Calculated properties

quartz (SiO2) in P3221, point defect Cr(Si), total magnetic moment 1 μB for q = +1 and 2 μB for q = 0 by DFT-r2SCAN (remark: from an extrapolated curve; such barriers missed their lab check, and real ones can be far lower) -> height of the crossing point above the initial-state minimum in the configuration coordinate diagram, hole capture at q = 0 0.02 eV
threefold-coordinated Si atom (O_3≡Si•) near the interface of SiO2 on Si(001) (model 2), 2.6 Å into the amorphous SiO2 from interface 1, total charge 0, reaction: Si• + HF → Si-F + H by r2SCAN+rVV10 + transition-state theory with a kT/h prefactor (remark: one path at one site in one model; the released atom ends up bonded, not free; the reactants have a lower arrangement; not checked against measurements) -> log10 of the forward rate constant (s⁻¹) from the ZPE-corrected barrier at 125 °C 10.2, log10 of the forward rate constant (s⁻¹) from the ZPE-corrected barrier at 400 °C 11.5
loss of one H atom from adsorbed CH2C(O)CHC(CH2)O to the Mo(111) surface, leaving CH2C(O)CHC(CH)O* and H* by harmonic transition-state theory on RPBE//rev-vdW-DF2 -> log10 of the rate constant of the forward reaction in s⁻¹ at 200 °C 3.9, log10 of the rate constant of the forward reaction in s⁻¹ at 300 °C 5.5, log10 of the rate constant of the forward reaction in s⁻¹ at 400 °C 6.7, 300 °C reverse rate constant per site at unit coverages, log10(k/s⁻¹) 4.7
pristine (-111) facet of monoclinic-phase ZrO2, etch step PF3(g) → F (on 1 Zr) + PF2 (on 1 O and 2 Zr) (PF3 breaking its P-F bond), 1.33 nm² surface cell by r2SCAN+rVV10 (remark: not checked against measurements; the path starts from an adduct; the saddle covers only a later part of the step) -> intrinsic activation barrier (referenced to the adsorbed reactants) 0.08 eV, transition-state energy minus the sum of the isolated reactant energies -1.42 eV, effective activation energy Ea,eff (greatest rise from any state to any later state) 0.08 eV
GaAs, point defect C(Ga), 1 × 10²⁰ cm⁻³ neutral defects, each with 1 unpaired spin, at 300 K within the RTA by r2SCAN + T-matrix and Boltzmann transport (remark: this method missed its lab check; leaves out scattering by the defect's spin or reorientation; the change in the bonds probably reaches beyond the atoms calculated) -> phonon frequency at 50% thermal conductivity accumulation 1.5 THz, phonon MFP at 50% thermal conductivity accumulation 200 nm
t-HfO2:Gd (P42/nmc) with 6.25% Gd on the cation sublattice and 1.56% charge-compensating V_O on the O sublattice, on a (111) polar-phase template at -1% epitaxial strain, in its own energetically favored orientation, one Hf30Gd2O63 quasirandom configuration by r2SCAN+rVV10 (remark: the tetragonal cell is distorted, and is tetragonal only on average) -> mean Bader charge on Gd atoms 2.22 e, mean Bader charge on Hf atoms 2.73 e, mean Bader charge on O atoms -1.37 e
2H-MoS2 in P63/mmc, N on S's site, 2H polytype, at the measured lattice, charge -1, atom: S with 3 Mo at 2.41 Å and 1 N at 2.74 Å, 2.7 Å from the defect by r2SCAN ΔSCF (remark: such values missed their lab check, which had only other elements) -> S 2p core-level binding energy shift from the defect-free crystal -0.59 eV, S 2p initial-state CLS vs. defect-free bulk -0.55 eV, final-state term of the S 2p CLS (referenced to the defect-free bulk) -0.04 eV
CH3NC(CH3)NCH(ads) on Ir(111) by optB88-vdW//rev-vdW-DF2 (remark: the same calculation in rev-vdW-DF2 missed its lab check) -> energy of formation from CH4(g), NH3(g) and H2(g) 3.46 eV
amorphous InGaZnO4 of low density (5.53 g/cm³), 96 O atoms, defect-free, quenched sample 7 by r2SCAN with semicore states (remark: such values missed their lab check; a learned potential made the glass) -> average absolute nuclear quadrupole coupling constant C_Q of ¹⁷O across all sites 3.81 MHz, ¹⁷O QCC C_Q (mean magnitude over the 53 oxygen atoms coordinated to 3 metal centers) 4.81 MHz, ¹⁷O QCC C_Q (mean magnitude over the 42 oxygen atoms coordinated to 4 metal centers) 2.53 MHz
substitutional Na on the Ta site in amorphous Ru37Ta37N26, site average by DFT-r2SCAN (remark: not checked against measurements; a learned potential made the glass; only 2 sites gave a value) -> E_sub with μ_Na and μ_Ta set to the bulk elements 2.13 eV
gaseous Hf(OEt)2, name: diethoxohafnium by binary-encounter-Bethe (BEB) theory on Hartree-Fock orbitals with an ωB97M-V threshold (remark: not checked against measurements; Hartree-Fock's electronic state may differ from DFT's) -> 50 eV total electron ionisation (EI) cross-section 17.5 Å², 70 eV total electron ionisation (EI) cross-section 18.5 Å², 100 eV total electron ionisation (EI) cross-section 18.0 Å², 200 eV total electron ionisation (EI) cross-section 14.4 Å², 500 eV total electron ionisation (EI) cross-section 8.55 Å², 1000 eV total electron ionisation (EI) cross-section 5.21 Å²
aqueous cleavage of the Ge-H bond of GeH(GeH3)2-H (a cluster model of germanium) by HF with HCl, 3 extra explicit H2O, [preassociated etchant] = 1 M, direct route, no adduct by ωB97M-V/C-PCM//B3LYP-D4 (remark: this method missed its lab check; ωB97M-V's barriers for Ge and SiGe are far above those from measured etch rates) -> effective activation Gibbs energy at 25 °C (maximum rise above the lowest preceding minimum, reactants included) 131.1 kJ/mol, per-bond log10 TST rate (rate in s⁻¹) for 1 M preassociated etchant at T = 25 °C -10.2
isolated system of one neutral aluminum atom and one neutral iodine atom, energies in the center-of-mass system, collision at zero impact parameter, lowest state found by scalar-relativistic r2SCAN (remark: not checked against measurements) -> closest-approach distance at 1000 eV 0.549 Å, closest-approach distance at 3000 eV 0.3683 Å
gas-phase dissociation GaH3(thf)⁻ (in loosely held pieces) → GaH2(thf)⁻ (as loosely held pieces) + H, thf: tetrahydrofuran by ωB97M-V//ωB97X-D3(BJ) (remark: not checked against measurements; the ion is at best metastable; a dipole-bound anion wouldn't show in this basis) -> reaction energy for dissociation at 0 K 2.45 eV
antiparallel PtS2 homobilayer with the stacking sequence AbC AcB, εxx = εyy = -4%, atomic planes listed from the bottom, A/B/C for anions and a/b/c for cations by rev-vdW-DF2 (remark: not checked against measurements) -> electrostatic potential difference (vacuum above minus vacuum below) 91.0 mV, rigid-layer shear mode frequency 18.3 cm-1, rigid-layer breathing mode frequency 27.7 cm-1, mean on-site electrostatic potential of the top layer with respect to that of the bottom layer 83.1 mV
gaseous CF3COOH, name: trifluoroacetic acid by binary-encounter-Bethe (BEB) theory on Hartree-Fock orbitals with an ωB97M-V threshold (remark: not checked against measurements) -> 100 eV total electron ionisation (EI) cross-section 8.17 Å², 200 eV total electron ionisation (EI) cross-section 7.59 Å², 500 eV total electron ionisation (EI) cross-section 5.05 Å², 1000 eV total electron ionisation (EI) cross-section 3.22 Å²